DFT results

We ran GGA-PBEsol on o-HfO2 (Pbcn) (pinned to the (101) surface mesh of the polar phase at +2% biaxial strain, own lowest-energy film orientation) (remark: not checked against measurements) and found that its shortest edge of the pseudocubic cell is 4.952 Å, its middle edge of the pseudocubic cell is 5.118 Å and its longest edge of the pseudocubic cell is 5.633 Å.

When the gas-phase reaction RhCp(CO)(PF3) → RhCp(CO) + PF3 is calculated with a collision-limit estimate on CCSD(T)//PBE0-D3(BJ) (remark: not checked against measurements; a ground state's spin is unsure), the log10 of an upper bound on the high-pressure rate constant in s⁻¹ (200 °C) is -7.5, the log10 of an upper bound on the high-pressure rate constant in s⁻¹ (300 °C) is -2.8 and the log10 of an upper bound on the high-pressure rate constant in s⁻¹ (400 °C) is 0.4.

When amorphous gallium zinc oxide (Ga:Zn = 2:1 in atomic ratio) with interstitial hydrogen (168-atom cell, configuration 4) is calculated with DD-PBE0 (remark: a learned potential made the glass; the activation energy is too high, to judge by measurements), the long-range migration barrier from the deepest site (charge +1) is 1.47 eV.

When gaseous B(NH2)2 (name: diamidoboron) is calculated with ωB97X-D3(BJ), the Hirshfeld charge on the B atom is 0.09 e, the Hirshfeld charge on each amido ligand is -0.04 e, the Hirshfeld spin population on the B atom is 0.79 and the Hirshfeld spin population on each amido ligand is 0.11.